Simulation summary

We ran PBE+D3 on a freestanding sheet of InSe (parallel-stacked bilayer, Se on top of In) and found that its electron affinity is 4.6 eV.
When a freestanding sheet of BiSbTe₃ (2L, θ = 180°, Te atop Te) is calculated with PBE+D3(BJ) (remark: doubtful), the electron affinity is 4.2 eV.